binary-encounter-Bethe (BEB) theory on G0W0 levels//ωB97X-D3(BJ) predicts that gaseous SnEtCl2 (name: dichloro(ethyl)tin) (remark: not checked against measurements) has a total EI cross section (70 eV) of 17.1 Å², a total EI cross section (100 eV) of 16.2 Å², a total EI cross section (200 eV) of 12.3 Å², a total EI cross section (500 eV) of 6.95 Å² and a total EI cross section (1000 eV) of 4.15 Å².
optB88-vdW//rev-vdW-DF2 gives the reaction Ir(cyclo[CH2CH2CHCHCH2CHCHCH])(EtCp)* → Ir(EtCp)* + cyclo[CH2CH2CHCHCH2CHCHCH]* on Ir(100) (remark: the same calculation in rev-vdW-DF2 missed its lab check; an adsorbate's ring lies on the surface, and has nearly left its metal; DFT didn't follow the whole path) a reaction barrier measured from the adsorbed reactant of 1.25 eV.
HSE06 ΔSCF on r2SCAN+rVV10 geometries gives a surface Ga atom (bonded to 3 O, and to O of the adsorbate; 0.2 Å below the adsorbate-free surface's top heavy atom; one of 2 alike) beside intact adsorbed Mo(CO)6 on bare β-Ga2O3(010) (coverage 0.73 per nm²) (remark: its lab check passed, but had no case like this; the surface is metastable, as it has a lower form; its calibration, in a metal, may not carry over) a Ga 2p3/2 BE (vs. E_vac of the adsorbate-free surface, one-point calibration to experiment) of 1123.16 eV.
LAK on r2SCAN geometries gives an O atom (bonded to 3 Ga; 2.89 Å from the defect) at an O vacancy holding one H (charge -1; as H on metal; the missing O was bonded to 2 In and 2 Ga; nearest metals In at 1.8 Å, Ga at 2.0 Å, In at 2.1 Å, Ga at 2.5 Å and Ga at 3.7 Å) in amorphous indium gallium oxide with an atomic In:Ga ratio of 1:2 (remark: such values missed their lab check; a learned potential made the glass; metals trap two of the electrons, and in HSE06 such forms are almost never as stable as charge +1) a NQCC C_Q for ¹⁷O of 4.85 MHz.
r2SCAN+rVV10 predicts that a C atom (in C4H12NSi; bonded to 2 H, N and C; one of 2 alike) of the adsorbed product of the step O-H* + SiH2(NEt2)2 → O-SiH2(NEt2)* + HNEt2 on hydroxylated monoclinic HfO2(-111), with 2.3 terminal OH and 2.3 bridging OH per nm² (coverage 0.76 per nm²) (remark: the product may have lower forms) has a r(C-H) of 1.09 Å, a r(C-N) of 1.51 Å, a length of the C–C bond of 1.52 Å and a z − z(top heavy atom of the adsorbate-free surface) of 1.2 Å.
HISS gives an O vacancy near the interface of SiO2 on Si3N4 (model 2) (a-SiO2 side, 0.6 Å from interface 1, site with 2 Si nearest neighbors) (remark: one site in one model; the same calculation in HSE06 missed its lab check) a (+2/0) charge transition level above the VBM of amorphous Si3N4 of 1.17 eV and a (0/-1) charge transition level above the VBM of amorphous Si3N4 of 3.99 eV.
B2GP-PLYP-D3(BJ)//ωB97X-D3(BJ) gives the gas-phase dissociative electron attachment e⁻ + Sc(vinyl)3 → Sc(vinyl)2⁻ (rearranged) + C2H3 (remark: not checked against measurements; spin-contaminated) a thermodynamic threshold energy at 0 K of 3.23 eV.
RPBE//r2SCAN+rVV10 predicts that the reaction SnCl3* + H* → SnCl2* + HCl(g) (elimination from an adsorbed fragment; the group's Cl leaves with the other site's H, and its Sn atom bonds to that site) at two bonded surface atoms (Ge-SnCl3 and Ge-H) on Si(110) with all other surface sites terminated by H (1.25 nm² supercell) (remark: not checked against measurements; no saddle was found) has an energy barrier of 1.45 eV and an overall activation energy (maximum energy increase from any state to any later state, including desorption) of 1.52 eV.